Crystal & Space group & System & Functional & Remark & Result \\
\hline
diamond cubic Si & Fd-3m & interstitial C next to interstitial O, net spin 1 μB at charge +1 and 0 μB at charge 0 & HISS + one-dimensional multiphonon theory with HSE06 coupling & other routes probably dominate; such values missed their lab check badly, and real capture can be far faster & electron-capture cross section of the +1 charge state at 300 K, direct multiphonon process 2.4e-21 cm²; hole capture cross section by direct multiphonon emission at 300 K for the defect in charge state 0 2.9e-18 cm² \\
baddeleyite-type HfO$_{2}$ & - & tin on the hafnium site, total spin moment of 1 μB in the -1 charge state and 0 μB in the -2 charge state & HISS + one-dimensional multiphonon theory with HSE06 coupling & one charge is never the lowest (negative U); such values missed their lab check badly, and real capture can be far faster & electron-capture cross section of the -1 charge state at 300 K, direct multiphonon process 1.5e-16 cm² \\
β-Si$_{3}$N$_{4}$ & - & iridium interstitial, N↑ − N↓ equivalent to 1 μB at q = -2 and 0 μB at q = -3, higher-lying local minimum at q = -3 & HISS + one-dimensional multiphonon theory with HSE06 coupling & one charge is never the lowest (negative U); the repulsion is overstated; such values missed their lab check badly, and real capture can be far faster & electron-capture cross section of the -2 charge state at 300 K, direct multiphonon process 2.9e-22 cm² \\
4H-SiC & - & iridium on the silicon site, hexagonal Si site, spin moment 0 μB in charge state +1 and 1 μB in charge state 0 & r2SCAN + one-dimensional multiphonon theory with HSE06 coupling & from an extrapolated curve; other routes probably dominate; such values missed their lab check badly, and real capture can be far faster & electron-capture cross section of the +1 charge state at 300 K, direct multiphonon process 1.4e-17 cm² \\
indium gallium zinc oxide InGaZnO$_{4}$ & #10 & defect pair of aluminum on the zinc site and an oxygen-site vacancy, no cation disorder, O site with first shell of 3 In + 1 Zn at mean distance 2.12 Å, net spin moment 0 μB in charge state +3 and 1 μB in charge state +2 & r2SCAN + one-dimensional multiphonon theory with HSE06 coupling & one charge is never the lowest (negative U); the pair isn't bound at some charges; from an extrapolated curve; near or past the s-wave limit, so it only shows fast capture; such values missed their lab check badly, and real capture can be far faster & electron-capture cross section of the +3 charge state at 300 K, direct multiphonon process 3.2e-12 cm² \\
magnesium oxide MgO & - & sulfur on the oxygen site, total spin moment of 0 μB in the +2 charge state and 1 μB in the +1 charge state & HSE06 + one-dimensional multiphonon theory & one vibration describes it poorly; other routes probably dominate; such values missed their lab check badly, and real capture can be far faster & electron-capture cross section of the +2 charge state at 300 K, direct multiphonon process 9.2e-21 cm²; electron-capture cross section of the +2 charge state at 150 K, direct multiphonon process 8.1e-21 cm²; electron-capture cross section of the +2 charge state at 450 K, direct multiphonon process 2.4e-20 cm²; C$_{n}$ (300 K, direct multiphonon capture, defect charge q = +2 before capture) 1.8e-13 cm³/s; local Arrhenius activation energy of the electron-capture cross-section σ$_{n}$ at about 300 K, trap charge +2 before capture 0.04 eV \\
beta-Ga$_{2}$O$_{3}$ & - & nitrogen interstitial, total spin moment of 1 μB in the +4 charge state and 0 μB in the +3 charge state & HSE06 + one-dimensional multiphonon theory & the same atoms are lower as another defect; other routes probably dominate; such values missed their lab check badly, and real capture can be far faster & electron-capture cross section of the +4 charge state at 300 K, direct multiphonon process 3.2e-18 cm²; electron-capture cross section of the +4 charge state at 150 K, direct multiphonon process 4.2e-19 cm²; electron-capture cross section of the +4 charge state at 450 K, direct multiphonon process 2.4e-17 cm²; C$_{n}$ (300 K, direct multiphonon capture, defect charge q = +4 before capture) 7.2e-11 cm³/s; local Arrhenius activation energy of the electron-capture cross-section σ$_{n}$ at about 300 K, trap charge +4 before capture 0.12 eV \\
monoclinic ZrO2 & P21/c & Ge on Zr's site, net spin 1 μB at charge -1 and 0 μB at charge -2 & DD-r2SCAN + one-dimensional multiphonon theory with HSE06 coupling & one charge is never the lowest (negative U); such values missed their lab check badly, and real capture can be far faster & electron-capture cross section of the -1 charge state at 300 K, direct multiphonon process 5.6e-18 cm² \\
α-quartz SiO$_{2}$ & - & carbon on the oxygen site, total spin moment of 1 μB in the -1 charge state and 0 μB in the -2 charge state & DD-r2SCAN + one-dimensional multiphonon theory with HSE06 coupling & one vibration describes it poorly; other routes probably dominate; the repulsion is overstated; such values missed their lab check badly, and real capture can be far faster & electron-capture cross section of the -1 charge state at 300 K, direct multiphonon process 9.1e-23 cm² \\
bixbyite In$_{2}$O$_{3}$ & - & molybdenum on the indium site, In site in a shell of 6 O, mean radius 2.19 Å, charge states +2 and +1 with net moments of 1 μB and 2 μB respectively, the +2 state being metastable & HISS + one-dimensional multiphonon theory with HSE06 coupling & from an extrapolated curve; other routes probably dominate; such values missed their lab check badly, and real capture can be far faster & electron-capture cross section of the +2 charge state at 300 K, direct multiphonon process 1.4e-14 cm² \\
gallium nitride GaN & - & nitrogen-site vacancy, total spin moment of 1 μB in the +2 charge state and 0 μB in the +1 charge state & HSE06 + one-dimensional multiphonon theory & one charge is never the lowest (negative U); from an extrapolated curve; other routes probably dominate; such values missed their lab check badly, and real capture can be far faster & electron-capture cross section of the +2 charge state at 300 K, direct multiphonon process 1.8e-22 cm²; electron-capture cross section of the +2 charge state at 150 K, direct multiphonon process 2.1e-24 cm²; electron-capture cross section of the +2 charge state at 450 K, direct multiphonon process 8.3e-21 cm²; C$_{n}$ (300 K, direct multiphonon capture, defect charge q = +2 before capture) 4.7e-15 cm³/s; local Arrhenius activation energy of the electron-capture cross-section σ$_{n}$ at about 300 K, trap charge +2 before capture 0.22 eV \\
α-Al$_{2}$O$_{3}$ & #167 & phosphorus on the aluminum site, total spin moment of 1 μB in the +1 charge state and 0 μB in the 0 charge state & HISS + one-dimensional multiphonon theory with HSE06 coupling & one charge is never the lowest (negative U); other routes probably dominate; such values missed their lab check badly, and real capture can be far faster & electron-capture cross section of the +1 charge state at 300 K, direct multiphonon process 9.7e-19 cm² \\